Computed values

HSE06 predicts that ClCsO₂Rb in Cm (remark: doubtful: the average over energy may be far from the value at the Fermi level itself, and can even change the other way) has a density of electronic states g(E) within roughly 0.4 eV on either side of the Fermi level of 0.542 states/eV per atom. PBEsol gives MnInCd in Pmmm (on the lattice of MnInAl) a density of electronic states g(E) within roughly 0.4 eV on either side of the Fermi level of 0.724 states/eV per atom, a highest Gamma-point phonon wavenumber of the calculated cell of 311.4 1/cm and a max. atomic spin moment ms of 2.335 Bohr magnetons.